Formula  Symmetry  Case  Method  Remark  Result
slab model of the tetragonal HfO2 (001) surface (P42/nmc, free-standing, 6 cation layers)  -  indexed with a = 3.6 Å, b = 3.6 Å, c = 5.2 Å, coverage of 1 HCl per 25 Å² on each surface  r²SCAN+rVV10  not checked against measurements; the film left that phase as it relaxed, and what it became depends on the search  vertical distance from cation layer 1 to cation layer 2, counted from the surface and averaged over the upper and lower faces 2.619 Å; vertical distance from cation layer 2 to cation layer 3, counted from the surface and averaged over the upper and lower faces 2.640 Å; vertical distance from cation layer 3 to cation layer 4, counted from the surface and averaged over the upper and lower faces 2.636 Å
gas-phase reaction cyclo[CH2CH2CHCHCHCHCHCH] → cyclo[CCHCH2CHCHCHCHCH] + H2  -  -  RPBE//PBE0-D3(BJ)  not checked against measurements; a species has a lower, rearranged form  reaction enthalpy at 298 K 81.0 kJ mol⁻¹
Br-terminated Ge(111) (one Br per surface Ge atom)  -  etch step (*Ge)3GeBr + HF(g) → (*Ge)2GeBrF + *GeH (HF breaking the Ge-Ge back bond), A_cell = 1.25 nm²  transition-state theory on RPBE//r²SCAN+rVV10  r2SCAN+rVV10 missed its lab check on barriers; a higher saddle may lie on the way; other bonds change too; this method's largest rise lies between other states  log10 of the reaction rate per free site in s⁻¹ from the gas phase at 1 Torr and 25 °C -44.6; log10 of the reaction rate per free site in s⁻¹ from the gas phase at 1 Torr and 250 °C -24.0; log10 of the reaction rate per free site in s⁻¹ from the gas phase at 1 Torr and 600 °C -13.0
a-Ga-Zn-O (cation ratio Ga:Zn = 1:1)  -  O atom (bonded to 4 Zn; 3.58 Å from the defect) at an O vacancy (charge +2; the missing O was bonded to 1 Ga and 2 Zn; nearest metals Ga at 2.3 Å, Zn at 2.4 Å, Zn at 2.9 Å, Ga at 2.9 Å and Ga at 3.1 Å)  r2SCAN  such values missed their lab check; a learned potential made the glass  nuclear quadrupole coupling constant C_Q of ¹⁷O 1.85 MHz; EFG tensor asymmetry 0.42
reaction Si2H6* → SiH3SiH2* + H* on Si-terminated tetragonal MoSi2(112) precovered with 3.6 (Cp) per nm²  -  slab cell with a surface area of 1.65 nm²  rev-vdW-DF2  this method missed its lab check on clean surfaces' barriers; the layer rearranges into a higher form than its reference, and a lower one may exist; the search may have missed a lower arrangement of the layer  forward activation barrier from the adsorbed reactant 1.14 eV; transition-state energy relative to the separately adsorbed products 1.04 eV; transition-state energy referenced to the vapour-phase reactant 0.81 eV
bare Ru(0001)  -  surface Ru atom (bonded to 9 Ru, and to Cl and Hf of the adsorbate; level with the adsorbate-free surface's top heavy atom) beside intact adsorbed HfCp2Cl2, coverage 0.99 per nm²  r²SCAN+rVV10  partly dissociated, with a bond stretched by over 18%  minimum Ru–Ru bond length 2.60 Å; longest Ru–Ru bond 2.74 Å; distance from surface Ru to the bonded Cl atom of the adsorbate 2.46 Å; distance from surface Ru to the bonded Hf atom of the adsorbate 3.22 Å
wurtzite zinc oxide  P63mc, #186  Tc-on-Zn substitution, charge +3, spin 1, about C3v symmetry, nucleus: O with 3 Zn at 1.97 Å and 1 Tc at 2.11 Å, 2.11 Å from the atom with the most spin  HSE06  -  PAW-sphere p spin population of the atom -0.004 electrons
atomic Si adsorbed on Si-terminated tetragonal WSi2(112) precovered with 4.8 Cl per nm²  -  slab cell with a surface area of 1.24 nm²  optB88-vdW//rev-vdW-DF2  the same calculation in rev-vdW-DF2 missed its lab check on clean surfaces  ΔEf [SiH4(g)/H2(g) reference] -0.08 eV; ΔΔE_ads vs. clean surface (positive = weaker binding) -0.09 eV